PBE+D3(BJ) predicts that a free-standing 2D crystal of 2H-tantalum disulphide (5-layer stack) has a mean distance to the nearest neighbour of 2.469 Å, a height between the outermost atoms of 27.19 Å and a mean spacing of the layers of 6.011 Å. PBEsol gives a slab cut parallel to the (001) plane of HfO₂ (hafnium(IV) oxide) (thickness ≈ 8 Å, Si substituted for the outermost Hf) a mean distance to the nearest neighbour of 1.824 Å, a height between the outermost atoms of 6.081 Å and a distance from a replaced site to the nearest atom of the rest of the film of 1.662 Å. r2SCAN gives a (1 0 0)-oriented surface of ZrS₂ (zirconium disulphide) [Pca2₁] (12.8 Å slab) a mean distance to the nearest neighbour of 2.481 Å, a distance between the film's outermost nuclei of 11.75 Å and a shortest distance between two atoms of 2.341 Å. LDA predicts that the (10-10) surface of SmTe [P63/mmc] (3.8 Å film) has a mean distance to the nearest neighbour of 3.066 Å, a distance between the film's outermost nuclei of 1.968 Å and a shortest distance between two atoms of 3.066 Å. LDA gives a (1 0 0)-oriented surface of WTiO₄ [I-4m2] (3.9 Å slab) a mean distance to the nearest neighbour of 1.848 Å, a distance between the film's outermost nuclei of 2.913 Å and a shortest distance between two atoms of 1.777 Å. PBEsol predicts that the (110) surface of HfWFe2 [P4/mmm] (4.2 Å film) (remark: doubtful) has a mean distance to the nearest neighbour of 2.393 Å, a distance between the film's outermost nuclei of 2.332 Å and a shortest distance between two atoms of 2.317 Å. PBEsol predicts that a (1 1 1)-oriented surface of body-centered cubic columbium (6.6 Å slab) has a mean distance to the nearest neighbour of 2.653 Å, a distance between the film's outermost nuclei of 4.982 Å and a shortest distance between two atoms of 2.491 Å. PBEsol gives the (101) surface of theta-Al2Cu [I4/mcm] (5.6 Å film) a mean distance to the nearest neighbour of 2.473 Å, a distance between the film's outermost nuclei of 4.223 Å and a shortest distance between two atoms of 2.418 Å. PBE predicts that a (0 1 0)-oriented surface of HfZrNbN₃ [Imm2] (6.7 Å slab) has a mean distance to the nearest neighbour of 2.178 Å, a distance between the film's outermost nuclei of 4.753 Å and a shortest distance between two atoms of 2.032 Å. PBE predicts that a (11-20)-oriented surface of TiMoN₂ [P6₃/mmc] (5.7 Å slab) has a mean distance to the nearest neighbour of 2.002 Å, a distance between the film's outermost nuclei of 4.155 Å and a shortest distance between two atoms of 1.951 Å. PBEsol gives a free-standing 2D crystal of HgGeBr₅Cl a mean distance to the nearest neighbour of 2.478 Å, a height between the outermost atoms of 3.022 Å, a lattice constant a of 6.602 Å, a lattice constant b of 6.737 Å, a mean distance from Cl to its nearest neighbour of 2.285 Å and a mean distance from Br to its nearest neighbour of 2.501 Å. PBEsol gives a (11-20)-oriented surface of PbSiGe₂ [P3m1] (8.3 Å slab) a mean distance to the nearest neighbour of 2.480 Å, a distance between the film's outermost nuclei of 7.157 Å and a shortest distance between two atoms of 2.381 Å.